According to PBE0-D3(BJ)//ωB97X-D3(BJ), the gas-phase dissociative ionization e⁻ + ScMe3 → ScMe2⁺ + CH3 + 2 e⁻ (remark: not checked against measurements) has a 0 K thermochemical threshold energy of 8.81 eV.
According to ωB97M-V//ωB97X-D3(BJ), the gas-phase dissociative ionization e⁻ + ZrCl3(NC4H8) → ZrCl3 + NC4H8⁺ (rearranged) + 2 e⁻ (ligand: pyrrolidino) (remark: not checked against measurements) has a 0 K thermochemical threshold energy of 8.98 eV.
At the ωB97M-V//ωB97X-D3(BJ) level, the gas-phase ion-pair formation e⁻ + BF3(SMe2) → BF2(SMe2)⁺ + F⁻ + e⁻ (remark: not checked against measurements) shows a 0 K thermochemical threshold energy of 9.06 eV.
According to PBE0-D3(BJ)//ωB97X-D3(BJ), the gas-phase dissociative ionization e⁻ + SiMe(OMe)2 → SiMe(OMe)⁺ + OCH3 + 2 e⁻ (remark: not checked against measurements) has a 0 K thermochemical threshold energy of 11.06 eV.